Calculated properties

We ran HSE06 on the (101) tetragonal SrAgSeF surface (P4/nmm, tetragonal) (top layer Sr, then AgF, from the bulk band edges) and found that its E_vac − E_CBM is 1.70 eV.

When hexagonal NiO₂ (P6₃mc, hexagonal) is calculated with r2SCAN+U+rVV10, the ΔHf is -0.67 eV/atom.

When interstitial H in monoclinic ordered SiSe₀.₅S₁.₅ (Cm, monoclinic) is calculated with DD-RSH-CAM, the (+/-) thermodynamic transition level above the valence band edge is 2.65 eV and the (+/-) thermodynamic transition level below the conduction band edge is 1.81 eV.

We ran r2SCAN on the (20-3) surface of PtSi3P2 (P1) (ending in PtSi2P over SiP, from the bulk band edges) and found that its E_vac − E_CBM is 4.47 eV.

When the (11-20) hexagonal Er₃CuSnS₇ surface (P6₃, hexagonal) (top layer a half-occupied layer of Cu₂Sn₂S₂, then ErS₂) is calculated with r2SCAN, the outward relaxation of surface Cu atoms relative to the slab center is -0.76 Å, the outward relaxation of surface Sn atoms relative to the slab center is -0.56 Å and the outward relaxation of surface S atoms relative to the slab center is 0.16 Å.

When the (102) orthorhombic TlCdBr₃ surface (Pnma, orthorhombic) (top layer Tl, then Br) is calculated with r2SCAN+rVV10, the occupied surface-state energy relative to the VBM is 0.16 eV, the energy of the lowest unoccupied surface state below the CBM is 0.29 eV and the mean tensile surface stress (τ11 + τ22)/2 is 0.2 N/m.

When the Al–Al complex (Al_{Zr}–Al_{Zr}) in m-ZrO₂ is calculated with HSE06, the E_bind for Al_{Zr}[0] + Al_{Zr}[0] -> (Al_{Zr}–Al_{Zr})[0] (isolated defects minus complex) is 1.89 eV and the E_bind for Al_{Zr}[-] + Al_{Zr}[-] -> (Al_{Zr}–Al_{Zr})[2-] (isolated defects minus complex) is 0.08 eV.

We ran r2SCAN on the (100) surface of BaCaSn3 (Cmce) (ending in 2 Sn over Ba2Sn4) and found that its E_vac − EF is 4.00 eV.

When the (100) tetragonal MgZr₃N₄ surface (I4/mmm, tetragonal) (top layer MgZr₃N₄, then MgZr₃N₄) is calculated with r2SCAN, the outward relaxation of surface Zr atoms relative to the slab center is -0.11 Å, the outward relaxation of surface N atoms relative to the slab center is 0.00 Å and the outward relaxation of surface Mg atoms relative to the slab center is -0.05 Å.

When a N interstitial in rhombohedral ScWN₃ (R3c, rhombohedral) is calculated with r2SCAN with HSE06 band edges (remark: further charges may be stable), the emission linewidth at 300 K for hole capture by the +1 charge state is 0.52 eV.

We ran r2SCAN with HSE06 band edges on F incorporated on the S sublattice in orthorhombic SrAg₂SiS₄ (I222, orthorhombic) and found that its (+/-) thermodynamic transition level above the valence band edge is 1.02 eV and its (+/-) thermodynamic transition level below the conduction band edge is 0.68 eV.

We ran r2SCAN with HSE06 band edges on interstitial O in Pb6B10O21 (P-1) (in the growth that favours it most) (remark: further charges may be stable) and found that its E_form at the VBM (q = +2) is 1.43 eV, its E_form at the VBM (q = +1) is 2.00 eV, its E_form at the VBM (q = 0) is 2.48 eV, its E_form at the VBM (q = -1) is 3.83 eV and its E_form at the VBM (q = -2) is 5.67 eV.